Calculations on the Pb_In defect (site 1 of 2) in monoclinic CdIn2S2Se2 [C2] (1 of 10 replaced) with PBEsol yield a computed energy of the lowest unoccupied state relative to the highest occupied state of 0.000 eV.